Calculated properties

- Si1 Sn1 (No. 164): GGA-PBE lowest optical phonon at the zone centre (negative if imaginary) 51.36 cm⁻¹
- Bi4 Se1 Te2 (No. 166), +1.6% uniaxial strain parallel to [1-100]: PBE+D3(BJ) volume 32.6 Å³/atom
- Ag1 Cu3 Rh2 (No. 6): GGA-PBEsol density of states within about 0.2 eV of the Fermi level 0.833 states/eV per atom
- KYF4 (potassium yttrium tetrafluoride) (No. 166): LDA (VWN) calculated smallest direct gap 6.816 eV
- Mg3 O7 Zn4 (No. 8), Cm configuration, 52% heteroatomic pairs: r²SCAN calculated band gap 2.19 eV
- Mo1 O6 Sn1 Sr1 (No. 149): GGA-PBEsol (remark: without LO-TO splitting) top optical phonon 732 cm-1
- Ir1 Ni2 (No. 140): DFT-LDA (remark: doubtful: it includes the strain energy of another functional's geometry) energy of formation 0.49 eV/atom
- NaInB2C2 (P-3m1): GGA-PBEsol density 4.687 g/cm³, mean distance to the nearest neighbour 1.996 Å, lattice constant a 2.820 Å, lattice constant c 9.435 Å, mean distance from the Na site to its 12 nearest neighbours 2.652 Å
- CdCl2-type nickel(II) chloride: r2SCAN+rVV10 largest spin moment on one atom 1.559 μB; vs lab value: ordered moment 2.11 μB (CdCl2 type, for Ni)
- Al2 Ba1 Mg2 (No. 8): GGA-PBE lattice constant a 13.66 Å, lattice constant b 4.472 Å, lattice constant c 10.29 Å, density 2.867 g/cm³, mean distance to the nearest neighbour 2.941 Å, β of the conventional cell 117.9 °
- Ge1 O4 Sn3 (No. 8): GLLB-SC (remark: doubtful: the cell's symmetry or starting geometry may have kept it from a lower structure) mean electron mass 0.35 m_e
- Cs1 La1 S2 (No. 166), ε_biax = +3% in the (0001) plane: PET-OMAD-S (machine-learned potential) (remark: without LO-TO splitting) top optical phonon 208 cm-1
- Se2 Te2 Zr5 (No. 12), ε_biax = -1% in the (100) plane: GGA-PBE volume 23.5 Å³/atom
- ScIn3O6 (R-3): GGA-PBE density 6.228 g/cm³, mean distance to the nearest neighbour 2.126 Å, lattice constant a 5.526 Å, lattice constant c 29.36 Å
- Ga1 In1 Te2, free-standing 2D crystal: LDA (VWN) calculated smallest direct gap 1.262 eV
- Bi3 Sb1 Te6, free-standing 2D crystal, uniaxial Δa/a_0 = +0.5%, with a the shortest lattice vector: r²SCAN transverse strain in the plane -0.090 %